compound & symmetry & theory & result \\
\hline
orthorhombic TaCuAl & Amm2, #38 & r2SCAN & spectral width of the hyperbolic region 0.00 eV; chroma 5; L* colour parameter 79; a* value 0.00; CIE 1976 colour parameter b* 5; lowest principal plasma energy 2.03 eV \\
ZrTi3As2 & I4mm & r2SCAN+rVV10 & spectral width of the hyperbolic region 0.00 eV; chroma 5; L* colour parameter 76; a* value 2; CIE 1976 colour parameter b* 4; lowest principal plasma energy 2.10 eV \\
orthorhombic La$_5$In$_2$ & Ibam, #72 & r2SCAN+rVV10 & spectral width of the hyperbolic region 0.00 eV; chroma 1; L* colour parameter 83; a* value -1; CIE 1976 colour parameter b* 1; lowest principal plasma energy 1.87 eV \\
Sb8Te3 & R-3m & r2SCAN+D4 & spectral width of the hyperbolic region 0.00 eV; chroma 3; L* colour parameter 88; a* value 1; CIE 1976 colour parameter b* -3; solar absorption efficiency of a flat surface 32 % \\
cubic PtInGe & F$\bar{4}$3m, #216 & r2SCAN & spectral width of the hyperbolic region 0.00 eV; chroma 3; L* colour parameter 76.7; a* value 3; CIE 1976 colour parameter b* -1; lowest principal plasma energy 6.53 eV \\
tetragonal La$_2$CoSb$_4$ & P$\bar{4}$m2, #115 & r2SCAN & spectral width of the hyperbolic region 0.21 eV; chroma 9; L* colour parameter 73; a* value 4; CIE 1976 colour parameter b* 8; lowest principal plasma energy 0.88 eV \\
trigonal CuSn$_2$Sb$_3$ & P3m1, #156 & r2SCAN+rVV10 & spectral width of the hyperbolic region 0.00 eV; chroma 5; L* colour parameter 80; a* value 2; CIE 1976 colour parameter b* -4; lowest principal plasma energy 4.43 eV \\
L21 Rh$_2$MnSn & - & r2SCAN & spectral width of the hyperbolic region 0.00 eV; chroma 6; L* colour parameter 72; a* value -2; CIE 1976 colour parameter b* 5; lowest principal plasma energy 4.86 eV \\